{"formula": "AgSn/a-HfO2 stack", "xc": "r²SCAN with HSE06 band edges", "remark": "a learned potential made the glass; doubtful", "EF − Ev at the interface [eV]": 3.64}
{"formula": "Au3Pt/a-Al2O3 stack", "xc": "r²SCAN with HSE06 band edges", "remark": "a learned potential made the glass; doubtful", "EF − Ev at the interface [eV]": 3.17}
{"formula": "4H-SiC covered by a-La0.6Si0.4O1.46N0.16", "xc": "r²SCAN with hybrid band edges", "remark": "a learned potential made the glass", "valence-band offset (4H-SiC minus La0.6Si0.4O1.46N0.16) [eV]": 0.919}
{"formula": "Pt3Ni/a-SiO2 stack", "xc": "r²SCAN with HSE06 band edges", "remark": "a learned potential made the glass; doubtful", "EF − Ev at the interface [eV]": 4.25}
{"formula": "strontium/a-HfSiO4 stack", "xc": "r²SCAN with HSE06 band edges", "remark": "a learned potential made the glass; doubtful", "EF − Ev at the interface [eV]": 5.15}
{"formula": "PtSr/a-ZrO2 stack", "xc": "r²SCAN with HSE06 band edges", "remark": "a learned potential made the glass; doubtful", "EF − Ev at the interface [eV]": 4.33}
{"formula": "Ca3Au/a-ZrO2 stack", "xc": "r²SCAN with HSE06 band edges", "remark": "a learned potential made the glass; doubtful", "EF − Ev at the interface [eV]": 4.32}
{"formula": "LaTa/a-Al2O3 stack", "xc": "r²SCAN with HSE06 band edges", "remark": "a learned potential made the glass; doubtful", "EF − Ev at the interface [eV]": 4.98}
{"formula": "Ba3Pt/a-Al2O3 stack", "xc": "r²SCAN with HSE06 band edges", "remark": "a learned potential made the glass; doubtful", "EF − Ev at the interface [eV]": 5.12}